First-principles data

the aqueous cleavage of the B-O bond of B(OH)2-OB(OH)2 (a cluster model of B2O3) by HF (3 further explicit waters, etchant at 1 mol/L, associative path) was studied in ωB97M-V/SMD//B3LYP-D4 (remark: this method missed its lab check), where its electronic complexation energy (reactant complex minus separated reactants) equals -30.5 kJ mol⁻¹, its TS1 electronic energy relative to infinitely separated reactants (B-F bond forming, H transferring) equals -7.1 kJ mol⁻¹, its electronic energy of the first intermediate (adduct) relative to the separated reactants equals -43.4 kJ mol⁻¹, its electronic energy of TS2 (H transfer) relative to the separated reactants equals -25.2 kJ mol⁻¹, its electronic energy of the second intermediate (adduct) relative to the isolated reactants equals -31.0 kJ mol⁻¹ and its ΔE(TS3, B–O cleavage) relative to isolated reactants equals -27.3 kJ mol⁻¹.